[r2SCAN meta-GGA] amorphous InGaZnO4, Zn atom (with a share of the trapped electrons; neighbours O at 2.01, 2.09, 2.30 and 2.31 Å; nearest metal Ga at 2.40 Å; 1.72 Å from the defect) at an O vacancy holding one H (charge -1; as H on metal; the missing O was bonded to 1 In, 1 Ga and 1 Zn; nearest metals Ga at 1.7 Å, Zn at 1.7 Å, In at 2.4 Å, Ga at 2.6 Å and In at 2.9 Å) (remark: such values missed their lab check; a learned potential made the glass; it may ionize in a larger cell; metals trap two of the electrons, and in HSE06 such forms are almost never as stable as charge +1): zinc-67 quadrupolar coupling C_Q = 16.6 MHz, η (EFG) = 0.38
[r2SCAN meta-GGA] wurtzite ZnO containing 25 at.% calcium relative to total cations, uniform switching path through layered-hexagonal, (0001) film, ε_biax = -3%, one quasirandom Zn36Ca12O48 cell (remark: not checked against measurements): switching barrier E_b = 267.9 meV per formula unit, energy of the polarization-reversed state with respect to the starting state, for a fixed dopant arrangement = 5.6 meV per formula unit, P_sp (half the switching charge along c) = 85.2 μC/cm²